Computed values

Within HSE, Pt2Y2Te in P-6m2 is found to have a ΔE_f of -1.29 eV/atom.
ScSnTe in P4/nmm (-1% biaxial strain in the (001) plane) was studied in r²SCAN, where its lowest zone-center optical phonon frequency (negative if imaginary) equals 31.11 1/cm.
RhBiI6 in C2 (-0.75% uniaxial strain along [100]) was studied in r²SCAN+D3(BJ) (remark: without LO-TO splitting), where its highest-frequency Γ mode without LO–TO splitting equals 199 1/cm.
Within PET-MAD-S 1.6+D3(BJ) (machine-learned potential), Au6Fr2Se3S in Cm (remark: doubtful: it relaxed to a cell whose proportions differ from the given one's by over 8%) is found to have a Debye temperature from elastic constants of 105.1 K.
MnCo5Ni2 in I4/mmm was studied in r²SCAN, where its volume per atom equals 11.1 Å^3/atom.
PtNi3 in R-3m was studied in LDA (VWN), where its magnetic moment per atom equals 0.53 μB/atom. Experiment gives Ni0.75Pt0.25 (alloy) a saturation moment per atom of 0.44 μB.
Within r²SCAN, NiRhHf2 in P4/mmm is found to have a density of states within about 0.2 eV of the Fermi energy of 0.897 states/eV per atom.
Within PET-MAD-S 1.6 (machine-learned potential), Nb2V in Cmmm is found to have a lowest zone-center optical phonon frequency (negative if imaginary) of 109.2 1/cm.
Within r²SCAN, SrCsH2F in P4/mmm is found to have a computed electronic band gap of 3.18 eV.
zirconium monosilicide in F-43m was studied in GGA-PBEsol, where its ΔE_f equals 0.49 eV/atom. In experiments on ZrSi (phase not stated), the formation enthalpy is -35.4 kcal/mol (298 K).
AlGaCuZn in Cmme was studied in GGA-PBEsol, where its ΔE_f equals -0.02 eV/atom.
sodium hexachlorotitanate in P-3m1 was studied in r²SCAN, where its crystal density equals 2.137 g/cm3, its average distance from each atom to its closest neighbor equals 2.459 angstrom, its length of lattice vector a equals 6.792 angstrom and its mean distance d_avg of the 12 nearest atoms from the Na site equals 3.440 angstrom.
Within Stillinger-Weber (force field), Zn4Hg2S3Se3 in P3m1 (-1% uniaxial strain along [0001]) is found to have a volume per atom of 22.9 Å^3/atom.
barium hexafluorostannate in Fm-3m (-0.8% biaxial strain in the (001) plane) was studied in r²SCAN, where its lowest zone-center optical phonon frequency (negative if imaginary) equals -41.14 1/cm, its average high-frequency dielectric constant equals 1.800, its direction-averaged n(0) equals 1.341 and its extraordinary minus ordinary refractive index equals -0.002.
Hg3ZnS4 in Amm2 (at 2 GPa) was studied in vdW-DF3-opt2 (remark: without LO-TO splitting), where its highest-frequency Γ mode without LO–TO splitting equals 308 1/cm.
MoPtS2Se2 in P-6m2 was studied in PET-OMat-S (machine-learned potential) (remark: doubtful: it includes the strain energy of another functional's geometry), where its ΔE_f equals -0.22 eV/atom.
ScLu2Li3Te6 in P-31m was studied in GGA-PBEsol, where its ΔE_f equals -1.24 eV/atom.
Within HSE, Zn6CuMn in P4/mmm (+1% biaxial strain in the (001) plane) (remark: doubtful) is found to have a ΔE vs. the undeformed cell of 0.896 meV atom⁻¹.
Pt2Mo in Immm (-0.5% uniaxial strain along [100]) was studied in HSE (remark: without LO-TO splitting), where its highest-frequency Γ mode without LO–TO splitting equals 188 1/cm.
Cu3Au-type Ir3Nb was studied in SCAN, where its ΔE_f equals -0.77 eV/atom.
GaAlBaSe4 in Ama2 was studied in MS2 (remark: doubtful: it includes the strain energy of another functional's geometry), where its ΔE_f equals -1.30 eV/atom.
Within GGA-PBEsol, Ru2Nb2VTa3 in Fmmm is found to have a longitudinal wave speed c_L in a polycrystal of 5.344 km/s, a shear sound speed (polycrystalline) of 2.779 km/s and a Debye temperature from elastic constants of 368.8 K.
Within LDA, In3Ir3ZrHf2Mg3 in Imm2 (remark: doubtful: it includes the strain energy of another functional's geometry) is found to have a ΔE_f of -0.49 eV/atom.
Within GGA-PBEsol, Cd3Mg2Se5 in I-4m2 (remark: doubtful) is found to have an average high-frequency dielectric constant of 6.300 and a direction-averaged n(0) of 2.510.